Crystal, Symmetry, Case, Method, Remark, Specific surface energy [J m⁻²]
Ag2PdSn, Pmmn, "(100) surface, 9.2 Å film", DFT (PBE), doubtful: it includes the strain energy of another functional's geometry, 0.57